r2SCAN gives cesium thallium trichloride (CsTlCl₃) (space group Fm3̄m) (-1% uniaxial deformation along [110]) (remark: doubtful) an electron band mass of 0.30 m_0. Experimentally, ZnS0.5Te0.5 (alloy) has a band gap of 2.36 eV. PBEsol+D3(BJ) gives ordered ZnS₀.₅Te₀.₅ (space group P4̄m2) a calculated energy band gap of 0.7 eV. PET-OMAD-S (machine-learned potential) predicts that AlP (space group P63mc) (on the lattice of AlAs) has a single-crystal elastic constant C44 of 35.42 GPa. PET-OMat-S (machine-learned potential) gives Mo3RuPd2Si3 (space group P3m1) a formation energy from the elements of 0.1 eV atom⁻¹.